First-principles data

compound; symmetry; method; remark; result
Cr(110) bonded to Ti-terminated Ti3AlC2(0001) (312 MAX type); -; r2SCAN+rVV10; -; "work of separation 4.22 J/m^2; work of adhesion (lesser of the work of separation and twice the metal surface energy) 4.22 J/m^2; metal–substrate distance 2.44 angstrom"
TiN(001) bonded to ZnO(10−10) (wurtzite type); -; r2SCAN+rVV10; -; metal–substrate distance 2.12 angstrom
rhombohedral Ba3ThN2Br; R3m, No. 160; r2SCAN+rVV10; the magnetic order is undecided; "largest atom-resolved magnetic moment 0.16 Bohr magnetons; spontaneous magnetization 0.06 T; magnitude of the spin polarization at the Fermi level 94 %"
orthorhombic TiNiAl; Cmcm, No. 63; r²SCAN; -; net magnetic moment μ 0.4 Bohr magnetons per atom
tetragonal La5P4Br; I4/m, No. 87; r2SCAN+rVV10; -; formation energy from the elements -1.9 eV per atom
trigonal MgCl2(0001)/orthorhombic ThS2(001) stack; -; r2SCAN+rVV10 with HSE06 band edges; -; "valence-band offset (film minus the substrate) -3.89 eV; conduction-band offset (film minus the substrate) 1.46 eV"
Im-3m W(100) on P42/nmc HfO2(001); -; r2SCAN+rVV10; -; "shortest interatomic distance across the interface 2.00 angstrom; interfacial dipole shift -0.329 eV"
orthorhombic ZnBe3O4; Pmn2_1, No. 31; r²SCAN; -; net magnetic moment μ 0.0 Bohr magnetons per atom
orthorhombic Ag2O3(010)/orthorhombic Y3TaO7(010); -; r2SCAN+rVV10; -; "work of separation 1.29 J/m^2; shortest interatomic distance across the interface 1.93 angstrom; interfacial dipole shift 0.148 eV"
Fm-3m NaBr(100) on Pnma LaAsTe(100), fit 2; -; r2SCAN+rVV10 with HSE06 band edges; -; "valence-band offset (film minus the substrate) -2.99 eV; conduction-band offset (film minus the substrate) 1.89 eV"
In0.5Ga0.5As/Al0.5Ga0.5As0.75Sb0.25 on In0.25Al0.75As(001); -; HSE06+SOC; -; "conduction-band offset (second layer minus the first layer) 0.812 eV; valence-band offset (first layer minus the second layer) 0.0450 eV; calculated energy gap of the first layer 0.727 eV; calculated energy gap of the second layer 1.58 eV"
anti-ThCr2Si2-type Gd2BiO2(103)/cubic ZnS(110), coincidence cell 2; -; r2SCAN+rVV10; this method failed a lab check: work of separation; work of separation 0.729 J/m^2
tetragonal TiSb2(101)/cubic SrS(100); -; r2SCAN+rVV10 with HSE06 band edges; this method failed a lab check: a barrier's change between two metals on one substrate; "ΦBn 1.00 eV; ΦBp 2.41 eV"
olivine-type Ca2GeO4(100)/orthorhombic InGaN2(110) [wurtzite (10-10)] stack; -; r2SCAN+rVV10 with HSE06 band edges; -; "valence-band offset (film minus the substrate) -1.98 eV; conduction-band offset (film minus the substrate) 1.87 eV"
zircon-type HfSiO4(110)/anti-Ruddlesden-Popper Ca4P2O(001) stack; -; r2SCAN+rVV10 with HSE06 band edges; -; "valence-band offset (film minus the substrate) -4.59 eV; conduction-band offset (film minus the substrate) 0.661 eV"
tetragonal ZrO2(100)/monoclinic HfSe3(001), coincidence cell 2; -; r2SCAN+rVV10; -; "work of separation 0.563 J/m^2; shortest interatomic distance across the interface 3.00 angstrom; interfacial dipole shift 0.723 eV"